Calculations on InSiO3 (space group P-31m) (on the lattice of InGeO3) with PBEsol yield a stiffness matrix element C13 of 37.70 GPa, a stiffness matrix element C33 of 124.5 GPa, a stiffness matrix element C44 of 41.17 GPa, a ν_H of 0.246, a longitudinal sound speed in the polycrystalline material of 5.954 km/s and a transverse wave speed c_T in a polycrystalline solid of 3.455 km/s.
Calculations on Sn₂As₂Te₅ (space group P3̄m1) with rev-vdW-DF2 yield a V/N of 30 Å^3/atom.
With HSE06, we obtain for Ru5Mo3 (space group P4/mmm) (on the lattice of W5Mo3) a B_0 of 179 GPa.
Calculations on Pt₇Al (space group Fm3̄m) with r2SCAN+SOC (remark: doubtful: the average over energy may be far from the value at the Fermi level itself, and can even change the other way) yield a density of states within about 0.2 eV of the Fermi energy of 0.943 states/eV per atom.
With rev-vdW-DF2, we obtain for WNb₃S₇Te (space group Pm) (at 1.5 GPa) a density of states within about 0.4 eV of the Fermi energy of 0.639 states/eV per atom.
With r2SCAN, we obtain for CuBiTe (space group C2/c) a mean bond length between the Cu site and its 6 nearest neighbours of 2.810 angstrom.
Calculations on IrRh₃ (space group Pm3̄m) with r2SCAN yield a density of states within about 0.2 eV of the Fermi energy of 1.230 states/eV per atom, an average electron speed at the Fermi level of 4.962 10⁵ m/s, a Voigt–Reuss–Hill shear modulus of 182.3 GPa, a Young's modulus (Voigt–Reuss–Hill average) of 456.7 GPa, a stiffness matrix element C11 of 495.3 GPa and a stiffness matrix element C12 of 213.9 GPa.
Calculations on SnTe (space group Pnma) (+1% uniaxial strain along [010], other dimensions held) with r2SCAN+rVV10 yield an energy relative to the unstrained structure of 0.603 meV atom⁻¹ and an axial stress under uniaxial loading (tensile positive) of 0.618 GPa.